First-principles data

CaIrInGa (space group C2/m, #12) by r²SCAN → electric field gradient (EFG) V$_{zz}$ at iridium nuclei -9.20 ×10²¹ V/m², asymmetry parameter η of the Ir EFG tensor 0.76
CsNbB2O6 (space group Pmn21), interstitial B, in the growth that favours it most by r2SCAN with HSE06 band edges → defect formation energy at mid-gap -1.47 eV
27R-SiC (space group R3m), holes by r2SCAN + spin-orbit coupling → maximum PF/τ at room temperature 11 ×10¹⁰ W/(m K² s)
BiAsTe$_{3}$ (space group R$\bar{3}$m, #166), randomly substituted solid solution by HSE06 → calculated band gap bowing parameter 0.28 eV
Li3AlMo2O6(AsO4)2 (space group P-1), holes by r2SCAN + spin-orbit coupling → maximum PF/τ at 600 K 19 ×10¹⁰ W/(m K² s)
Ca$_{5}$MnP$_{4}$ (space group Cm, #8) by r²SCAN → square root of the per-axis mean-square displacement (MSD) of Ca at 298 K 0.111 Å, square root of the per-axis mean-square displacement (MSD) of Mn at 298 K 0.098 Å, square root of the per-axis mean-square displacement (MSD) of P at 298 K 0.102 Å
layered perovskite potassium tetrafluoronickelate(II) by GW (G₀W₀@r2SCAN) → quasiparticle weight at the conduction band minimum 0.73
FeIrSi (space group Pnma, #62) by r²SCAN → electric field gradient (EFG) V$_{zz}$ at iridium nuclei 8.65 ×10²¹ V/m², asymmetry parameter η of the Ir EFG tensor 0.17, absolute value of the nuclear quadrupole coupling constant of iridium 171 MHz, highest ν$_{NQR}$(Ir) 85.8 MHz
V$_{7}$Si (space group I4/mmm, #139) by r²SCAN → (ρλ)_max (worst transport axis) 13.0 ×10⁻¹⁶ Ω m²
Sr2GeO4 (space group P21/c), As on Ge's site, in the growth that favours it most by r2SCAN with HSE06 band edges → defect formation energy at mid-gap -0.46 eV
Bi$_{2}$(SeO$_{3}$)$_{3}$ (bismuth selenite) (space group P2$_{1}$/c, #14), mobile electrons by HSE06 → Seebeck coefficient α for a doping density of 1e+21/cm³ at room temperature -59 μV K⁻¹
Ag2CuAuF6 (space group P-1) by r²SCAN → electric field gradient (EFG) V$_{zz}$ at gold nuclei 5.71 ×10²¹ V/m², asymmetry parameter η of the Au EFG tensor 0.51, absolute value of the nuclear quadrupole coupling constant of gold 75.6 MHz, highest ν$_{NQR}$(Au) 39.4 MHz
MgCo3FeO8 (space group C2/m) by r2SCAN+U → hydrostatic pressure coefficient of the energy gap -14.3 meV/GPa, calculated volume deformation potential of the band gap a$_{V}$ 1.50 eV, calculated direct-gap volume deformation potential a$_{V}$ 1.76 eV, d(log moment)/d(log volume) 0.23
NaCl-type neptunium nitride by r²SCAN → mean Bader charge on neptunium atoms 1.74 e, mean Bader charge on nitrogen atoms -1.74 e
KCr$_{4}$VSe$_{8}$ (space group P$\bar{1}$, #2) by r²SCAN → net spin moment 1.0 μB per atom
RbZnBe$_{3}$F$_{9}$ (space group P$\bar{6}$c2, #188), at 300 K by r²SCAN → lattice thermal conductivity κ$_{L}$ 1.3 W/m·K, κ$_{L}$ (isotopically pure) 1.3 W/m·K, lattice heat diffusivity 0.57 mm²/s, heat-capacity-weighted anharmonic phonon linewidth as a percentage of frequency 4.7
Mg2MnPt9 (space group P4/mmm) by r2SCAN + spin-orbit coupling → m$_{orb}$(Mn) for M ∥ c 0.023 μB, orbital magnetic moment of manganese with spins along the a axis 0.026 μB
ilmenite-type zinc metatitanate, substitutional iron on the zinc site, in the growth that favours it most by r2SCAN with HSE06 band edges (remark: further charges may be stable) → defect formation energy at mid-gap -0.48 eV
Ag$_{2}$MgSiSe$_{3}$S (space group Cm, #8) by r²SCAN → square root of the per-axis mean-square displacement (MSD) of Ag at 0 K 0.057 Å, square root of the per-axis mean-square displacement (MSD) of Mg at 0 K 0.064 Å, square root of the per-axis mean-square displacement (MSD) of Si at 0 K 0.050 Å, square root of the per-axis mean-square displacement (MSD) of Se at 0 K 0.047 Å, square root of the per-axis mean-square displacement (MSD) of S at 0 K 0.055 Å
Zr$_{2}$IrZn$_{6}$ (space group P$\bar{3}$m1, #164), 193Ir Mössbauer effect by r²SCAN → Ir quadrupole splitting 0.51 mm/s, electric field gradient (EFG) V$_{zz}$ at iridium nuclei 3.31 ×10²¹ V/m², asymmetry parameter η of the Ir EFG tensor 0.00
YMn₃Ge₂ (space group P6₃/mmc) by r2SCAN + spin-orbit coupling → m$_{orb}$(Y) for M ∥ c -0.007 μB, orbital magnetic moment of yttrium with spins along the a axis -0.004 μB
Na$_{2}$Ti$_{6}$O$_{13}$ (sodium hexatitanate) (space group C2/m, #12), on the r2SCAN structure by G₀W₀@r2SCAN → calculated energy gap 4.7 eV [lab value: band gap 3.5 eV (powder)]
ThCr2Si2-type LaCo$_{2}$P$_{2}$ by r2SCAN + spin-orbit coupling → m$_{orb}$(Co) for M ∥ c 0.014 μB, orbital magnetic moment of cobalt with spins along the a axis 0.016 μB
alpha-silicon nitride, substitutional barium on the silicon site, site 6c at 0.08 0.51 0, in the growth that favours it most by r2SCAN with HSE06 band edges (remark: further charges may be stable) → defect formation energy of the 0 charge state for E$_{F}$ at the valence band edge 7.06 eV, defect formation energy of the -1 charge state for E$_{F}$ at the valence band edge 9.36 eV, defect formation energy of the -2 charge state for E$_{F}$ at the valence band edge 12.52 eV